Simulation summary

Compound & Symmetry & System & Functional & Result \\
\hline
B2 ScZn & Pm3̄m, cubic & Vac_Sc× center, Sc-rich & DFT (r2SCAN) & unrelaxed formation energy 2.46 eV; change of net moment 0.0 μB \\
thoreaulite (SnTa₂O₆) & - & Vac_Sn× center, Sn-rich & DFT (r2SCAN) & unrelaxed formation energy 5.00 eV; change of net moment 0.0 μB \\
Zn₄B₆O₁₃ & I4̄3m, cubic & Vac_Zn× center, Zn-rich & DFT (r2SCAN) & unrelaxed formation energy 7.24 eV; change of net moment 2 μB \\
RbYbSb & P4/nmm, tetragonal & Vac_Sb× center, Sb-rich & r²SCAN+rVV10 & unrelaxed formation energy 4.35 eV; change of net moment 1 μB \\
AlB2-type YB₂ & - & Vac_Y× center, Y-rich & DFT (r2SCAN) & unrelaxed formation energy 4.92 eV \\
Tb₄N₂Se₃ & C2/m, monoclinic & Vac_Tb× center, under Tb-rich conditions, 4i site with fractional coordinates 0.44, 0, 0.15 & DFT (r2SCAN) & unrelaxed formation energy 9.15 eV \\
BaZnBi₂ & I4/mmm, tetragonal & Vac_Ba× center, Ba-rich & r²SCAN+rVV10 & unrelaxed formation energy 4.02 eV \\
CaCuF₄ & I4/mcm, tetragonal & Vac_Cu× center, Cu-rich & DFT (r2SCAN) & unrelaxed formation energy 7.09 eV \\